MgCo<sub>6</sub>As<sub>4</sub> [P-6m2, no. 187] | r2SCAN meta-GGA | largest sphere-integrated spin magnetic moment 1.03 μB
Rb2NpS4 [I4/mmm] | r2SCAN+rVV10 | largest sphere-integrated spin magnetic moment 1.54 μB
CuAuF<sub>5</sub> [C2/c, no. 15] | r2SCAN+U+rVV10 | largest sphere-integrated spin magnetic moment 0.79 μB | mean spin splitting ⟨ΔE<sub>s</sub>⟩ of the filled bands (topmost 1 eV) 0.037 eV | mean spin-splitting energy over the first 1 eV of the unoccupied bands 0.035 eV | energy difference E<sub>non</sub>-AM − E<sub>AM</sub> between the most stable non-altermagnetic and altermagnetic orders -0.2 meV per magnetic atom
Ti<sub>3</sub>Co<sub>2</sub>Ni [P4/mmm, no. 123] | r2SCAN meta-GGA | largest sphere-integrated spin magnetic moment 1.43 μB